Task: estimate the r2SCAN+rVV10 with HSE06 band edges result for the monoclinic As2Te3(100)/orthorhombic Ta3N5(001) interface.
Answer: valence offset (film less substrate) 0.385 eV and conduction offset (film less substrate) -1.19 eV

Q: What does r2SCAN+rVV10 give for F-43m InP(110) on Fm-3m PbS(110), fit 2?
A: The work of separation is 1.03 J/m², the shortest distance across is 2.57 Å and the interface dipole is 0.732 eV.

Q: What does r2SCAN+rVV10 with HSE06 band edges give for PdSe2 on WS2 (remark: this method failed a lab check: barrier for holes)?
A: The hole barrier from the lower sheet into the upper is 0.146 eV.

Task: estimate the r2SCAN+rVV10 result for B2 HoRh(111) deposited on hexagonal Co(0001).
Answer: work of separation 3.55 J/m², shortest distance across 2.51 Å and contact potential -1.03 eV

Task: estimate the r2SCAN+rVV10 result for cubic AlP(110) deposited on fluorite-type UN2(110).
Answer: work of separation 2.24 J/m², shortest distance across 1.88 Å and interface dipole 2.22 eV

Q: What does r2SCAN+rVV10 give for Fm-3m Au(111) on Fd-3m C(111) (remark: this method failed a lab check: work of separation)?
A: The work of separation is 0.829 J/m².

Task: estimate the r2SCAN with HSE06 band edges result for the CrPb/Al2O3 interface (remark: a learned potential made the glass; doubtful).
Answer: hole barrier 4.04 eV

Q: What does r2SCAN+rVV10 with HSE06 band edges give for a CH/WTe2 van der Waals heterostructure (remark: this method failed a lab check: barrier for holes)?
A: The hole barrier from the lower sheet into the upper is 0.694 eV.

Q: What does r2SCAN+rVV10 give for an InOBr/TiNBr van der Waals heterostructure?
A: The binding energy is 9.66 meV/Å², the spacing is 3.41 Å and the interface dipole is -0.00309 eV.

Q: What does r2SCAN+rVV10 give for Pnnm PtGe2(110) on R-3m Sb(0001)?
A: The work of separation is 0.550 J/m², the shortest distance across is 2.72 Å and the contact potential is 0.263 eV.

Q: What does r2SCAN+rVV10 with HSE06 band edges give for orthorhombic SrNbO3(010)/tetragonal ThOS(001) (remark: this method failed a lab check: a barrier's change between two metals on one substrate)?
A: The electron barrier is -0.441 eV and the hole barrier is 2.29 eV.

Q: What does r2SCAN+rVV10 with HSE06 band edges give for the stannite Cu2CdSnTe4(001)/cubic BaSnO3(100) interface?
A: The valence offset (film less substrate) is 2.48 eV and the conduction offset (film less substrate) is 0.405 eV.

Task: estimate the r2SCAN+rVV10 result for fcc Pd(111) deposited on orthorhombic BaGeO3(001) (remark: this method failed a lab check: work of separation).
Answer: work of separation 0.983 J/m²

Task: estimate the r2SCAN+rVV10 result for cubic BaSnO3(100) deposited on rhombohedral LaCuO2(01-12).
Answer: work of separation 1.34 J/m², shortest distance across 2.07 Å and interface dipole 0.456 eV

Q: What does r2SCAN+rVV10 give for P63/mmc Pt2Si3(0001) on Fm-3m Ag(111)?
A: The work of separation is 2.22 J/m², the shortest distance across is 2.69 Å and the contact potential is 0.0176 eV.

Q: What does r2SCAN+rVV10 give for cubic CoGa(110) deposited on L10 MnPt(110)?
A: The work of separation is 3.70 J/m², the shortest distance across is 2.43 Å and the contact potential is 0.418 eV.

Q: What does r2SCAN+rVV10 give for cubic GaSb(110) deposited on tetragonal Bi2O2Se(103)?
A: The work of separation is 0.675 J/m², the shortest distance across is 1.88 Å and the interface dipole is 0.521 eV.

Task: estimate the r2SCAN+rVV10 with HSE06 band edges result for the orthorhombic antiperovskite Ba3GeO(010)/orthorhombic Ba2ZnSb2(011) interface.
Answer: valence offset (film less substrate) 0.219 eV and conduction offset (film less substrate) 0.184 eV

Experiment gives the interface of MoTe2 with CdTe (zincblende) a valence band offset of 0.03 eV (MoTe2's edge is the higher, textured CdTe(111) film on MoTe2(0001), photoemission).
Q: What does r2SCAN+rVV10 with HSE06 band edges give for P63/mmc MoTe2(0001) on F-43m CdTe(111)B?
A: The valence offset (film less substrate) is -0.343 eV and the conduction offset (film less substrate) is -0.426 eV.

Q: What does r2SCAN+rVV10 give for fcc Pt(110) deposited on cubic Gd2O3(110) (remark: this method failed a lab check: work of separation)?
A: The work of separation is 2.07 J/m².

Q: What does DFT (r2SCAN) give for the NbTc/Al2O3 interface (remark: a learned potential made the glass)?
A: The work function of the parted electrode is 3.91 eV and the unrelaxed work of separation is 2.71 J/m².

Task: estimate the r2SCAN+rVV10 result for rutile RuO2(110) deposited on tetragonal Sr3Ti2O7(001).
Answer: shortest distance across 1.85 Å and interface dipole 2.09 eV

Task: estimate the r2SCAN+rVV10 result for orthorhombic GeS(100) deposited on hexagonal MoTe2(0001).
Answer: work of separation 0.343 J/m², shortest distance across 3.57 Å and interface dipole 0.0775 eV

Measurements on the interface of GaN with SiO2 find a valence band offset of 3.2 eV (GaN's edge is the higher, jet vapour deposited SiO2, F-N plot) and a conduction band offset of 3.6 eV (SiO2's edge is the higher, plasma oxidation of Si, XPS).
Q: What does r2SCAN+rVV10 with HSE06 band edges give for the hexagonal GaN(10-10)/trigonal SiO2(10-10) interface?
A: The valence offset (film less substrate) is 1.84 eV and the conduction offset (film less substrate) is -2.82 eV.

Task: estimate the r2SCAN+rVV10 result for tetragonal TiAl3(001) deposited on chalcopyrite AgInTe2(110).
Answer: shortest distance across 2.67 Å and interface dipole -0.176 eV

Task: estimate the HSE06 with r2SCAN's spin-orbit shift result for a MgBr2/ZrSe2 van der Waals heterostructure.
Answer: calculated lower sheet's gap 1.08 eV and calculated upper sheet's gap 5.90 eV

Task: estimate the DFT (r2SCAN) result for CuNi6Ti (space group #123).
Answer: largest atomic moment 0.40 μB, magnetisation 0.25 T, size of the spin polarisation at Fermi level 61 % and lead of parallel spins over the best other order 22 meV per magnetic atom

Task: estimate the r2SCAN+rVV10 result for B2 VTc(100) deposited on tetragonal AgAlS2(101) (remark: this method failed a lab check: work of separation).
Answer: work of separation 2.73 J/m²

Q: What does r2SCAN+rVV10 with HSE06 band edges give for hexagonal Mo2GaC(10-12)/P-AuBr(001) (remark: this method failed a lab check: a barrier's change between two metals on one substrate)?
A: The electron barrier is 1.72 eV and the hole barrier is 0.780 eV.

Task: estimate the r2SCAN+rVV10 with HSE06 band edges result for I4/mmm La2O2Te(103) on Ia-3 Lu2O3(110).
Answer: valence offset (film less substrate) 2.57 eV and conduction offset (film less substrate) -0.527 eV

Task: estimate the r2SCAN+rVV10 result for orthorhombic BiInO3(110) deposited on brownmillerite Ba2In2O5(100).
Answer: work of separation 2.43 J/m², shortest distance across 2.09 Å and interface dipole 0.290 eV

Q: What does r2SCAN+rVV10 give for P4/mmm TiAlN2(001) [rock salt (100)] on P63/mmc MnAs(10-10)?
A: The work of separation is 1.97 J/m², the shortest distance across is 2.56 Å and the contact potential is -3.25 eV.